[r2SCAN] ScCu2C2 (space group P-3m1): G = 88.3 GPa, modulus of elasticity in tension = 229 GPa
[r2SCAN+rVV10] Cs₂GeS₃ (space group C2/m): G = 8 GPa, modulus of elasticity in tension = 20 GPa
[r2SCAN] Y₄CAsS₂ (space group I4/mmm): G = 70 GPa, modulus of elasticity in tension = 168 GPa
[r2SCAN] AlSc₃N (space group Pm3̄m): G = 94 GPa, modulus of elasticity in tension = 222 GPa; vs experimental value: Young's modulus 249 GPa (cubic)
[r2SCAN] AgBa₃Si₅ (space group P6̄2m): G = 43 GPa, modulus of elasticity in tension = 104 GPa
[r2SCAN+rVV10] Cd₂P₆O₁₇ (space group P2₁/c): G = 26 GPa, modulus of elasticity in tension = 65 GPa
[r2SCAN] CuZrSiP (space group P4/nmm): G = 96 GPa
[r2SCAN] CoVB₂ (space group Pnma): G = 163 GPa, modulus of elasticity in tension = 411 GPa